Calculations on BaInNbO5 (100) (C2/c, monoclinic) (top layer O, then O and BaInNbO) with r²SCAN yield an outward relaxation of surface O atoms relative to the slab center of -0.51 Å. With DD-RSH-CAM, we obtain for interstitial In in In6WO12 (R-3) (remark: further charges may be stable) an E_ZPL (hole capture, initial charge +2) of 3.87 eV, a reorganization energy for hole capture by the q = +2 defect of 1.09 eV, an average phonon energy for hole capture in charge state +2 of 75 meV, a S (Huang–Rhys, lower bound) for h⁺ capture at q = +2 of 14.5, a classical barrier ΔEb for non-radiative hole capture in the +2 charge state of 1.79 eV and a luminescence band maximum for radiative capture of a hole by the defect with charge +2 of 2.79 eV.